At the r2SCAN+rVV10 level, the etch step *GaBr + HBr(g) → *GaBr-Br + H (on 1 Sb), where Br is shared with Ga (HBr splitting its H-Br bond; once the site has reacted with 1 HBr) on unpassivated GaSb(110) surface (1.58 nm² cell) shows a length of the new gallium–bromine bond in the reaction product of 2.50 Å.